{"compound": "c-CH(CH2CH3)CH2CH2CH2CH2/Mo(110)", "method": "rev-vdW-DF2", "longest carbon-carbon bond length in the adsorbate [Å]": 1.54}
{"compound": "Cp adsorbed on Al/Ni-terminated NiAl(110) precovered with 6.4 Al(CH3) per nm²", "system": "0.94 nm² of surface per periodic cell", "method": "rev-vdW-DF2", "longest carbon-carbon bond length in the adsorbate [Å]": 1.47}
{"compound": "TaCp(CO)3 adsorbed on Si-terminated TaSi2(10-12)", "method": "rev-vdW-DF2", "remark": "the surface itself rearranges", "longest carbon-carbon bond length in the adsorbate [Å]": 1.43, "largest C-O bond length inside the adsorbate [Å]": 1.28}
{"compound": "Al(N(CH3)2)2Cp adsorbed on Al-terminated RuAl(100)", "method": "rev-vdW-DF2", "longest carbon-carbon bond length in the adsorbate [Å]": 1.59, "adsorbate Al–C bond length [Å]": 2.35}